Simulation summary

Crystal; Space group; System; Theory; Remark; Result
CoRuV2Si2; Pmn21; (100) slab, 3.7 Å thick layer; PBE; -; "average distance from each atom to its closest neighbor 2.327 angstrom; slab thickness d between the centres of the outermost atoms 2.652 angstrom; separation of the closest pair of atoms 2.286 angstrom"
Ir3Sc; -; (111)-oriented film, roughly 9 Å in thickness, outermost Sc sites occupied by La; PBEsol; -; "average distance from each atom to its closest neighbor 2.706 angstrom; height difference Δz between the highest and lowest atoms 8.265 angstrom; shortest interatomic distance between a substituted site and the remainder of the film 2.888 angstrom"
Ge2BiSbTe5; Cm; (010) slab, 12.1 Å thick layer; PBEsol; -; "average distance from each atom to its closest neighbor 2.809 angstrom; slab thickness d between the centres of the outermost atoms 9.815 angstrom; separation of the closest pair of atoms 2.744 angstrom"
Sn2CuAu; Pnnm; (010) slab, 7.2 Å thick layer; LDA; -; "average distance from each atom to its closest neighbor 2.617 angstrom; slab thickness d between the centres of the outermost atoms 5.446 angstrom; separation of the closest pair of atoms 2.590 angstrom"
PdTiSi2; Pmn21; (100) slab, 5.9 Å thick layer; PBEsol; -; "average distance from each atom to its closest neighbor 2.487 angstrom; slab thickness d between the centres of the outermost atoms 4.145 angstrom; separation of the closest pair of atoms 2.434 angstrom"
PtLi; P-6m2; (11-20) slab, 6.9 Å thick layer; PBE; -; "average distance from each atom to its closest neighbor 2.612 angstrom; slab thickness d between the centres of the outermost atoms 6.125 angstrom; separation of the closest pair of atoms 2.518 angstrom"
GeSc2Se2Te2; Imm2; (100) slab, 8.3 Å thick layer; LDA; -; "average distance from each atom to its closest neighbor 2.634 angstrom; slab thickness d between the centres of the outermost atoms 6.597 angstrom; separation of the closest pair of atoms 2.516 angstrom"
Al3Li; I4/mmm; (100) slab, 12.1 Å thick layer; PBE; -; "average distance from each atom to its closest neighbor 2.805 angstrom; slab thickness d between the centres of the outermost atoms 10.73 angstrom; separation of the closest pair of atoms 2.730 angstrom"
CrMoC2; P-3m1; (10-10) slab, 9.7 Å thick layer; PBEsol; doubtful; "average distance from each atom to its closest neighbor 2.025 angstrom; slab thickness d between the centres of the outermost atoms 8.343 angstrom; separation of the closest pair of atoms 1.939 angstrom"
NiTiSi; P4/nmm; (100) slab, 7.2 Å thick layer; PBE; -; "average distance from each atom to its closest neighbor 2.402 angstrom; slab thickness d between the centres of the outermost atoms 5.641 angstrom; separation of the closest pair of atoms 2.315 angstrom"
HfO2; Pca21; (100) surface, 7.8 Å film; PBEsol; -; "average distance from each atom to its closest neighbor 1.992 angstrom; slab thickness d between the centres of the outermost atoms 7.300 angstrom; separation of the closest pair of atoms 1.961 angstrom"
rock-salt YN; Fm-3m; (001) surface, 22.1 Å film; r²SCAN; -; "average distance from each atom to its closest neighbor 2.405 angstrom; slab thickness d between the centres of the outermost atoms 19.47 angstrom; separation of the closest pair of atoms 2.342 angstrom"